{"formula": "single Mo adatom on one pseudomorphic layer of Rh grown on Cu(111)", "xc": "transition-state theory on PBEsol", "remark": "not checked against measurements; the added element's arrangement is assumed; the prefactor is assumed, and may be tenfold off", "per-path rate constant for hopping in the lowest-barrier direction at 25 °C [s⁻¹]": 5.3e+07, "per-path rate constant for hopping in the lowest-barrier direction at 100 °C [s⁻¹]": 6.9e+08, "per-path rate constant for hopping in the lowest-barrier direction at 250 °C [s⁻¹]": 1.4e+10, "per-path rate constant for hopping in the lowest-barrier direction at 400 °C [s⁻¹]": 8e+10}
{"formula": "isolated Ir adatom on W(211)", "xc": "transition-state theory on RPBE with PBEsol's prefactor", "remark": "the same calculation in r2SCAN+rVV10 missed its lab check on barriers", "per-path rate constant for hopping in the lowest-barrier direction at 25 °C [s⁻¹]": 73, "per-path rate constant for hopping in the lowest-barrier direction at 100 °C [s⁻¹]": 8600, "per-path rate constant for hopping in the lowest-barrier direction at 250 °C [s⁻¹]": 2e+06, "per-path rate constant for hopping in the lowest-barrier direction at 400 °C [s⁻¹]": 4.1e+07}
{"formula": "a single Al adatom on bare Si(100), with buckled dimers (p(2×2))", "xc": "transition-state theory on PBEsol with r2SCAN+rVV10's prefactor", "remark": "the same calculation in r2SCAN+rVV10 missed its lab check on barriers", "per-path rate constant for hopping in the lowest-barrier direction at 25 °C [s⁻¹]": 33000, "per-path rate constant for hopping in the lowest-barrier direction at 100 °C [s⁻¹]": 1.3e+06, "per-path rate constant for hopping in the lowest-barrier direction at 250 °C [s⁻¹]": 9e+07, "per-path rate constant for hopping in the lowest-barrier direction at 400 °C [s⁻¹]": 9.4e+08}
{"formula": "a single Ru adatom on Ta(110) with Zn in a quarter of its top layer", "xc": "transition-state theory on r2SCAN+rVV10", "remark": "not checked against measurements; the added element's arrangement is assumed", "per-path rate constant for hopping in the lowest-barrier direction at 25 °C [s⁻¹]": 1.5e-08, "per-path rate constant for hopping in the lowest-barrier direction at 100 °C [s⁻¹]": 0.00019, "per-path rate constant for hopping in the lowest-barrier direction at 250 °C [s⁻¹]": 8.5, "per-path rate constant for hopping in the lowest-barrier direction at 400 °C [s⁻¹]": 3300}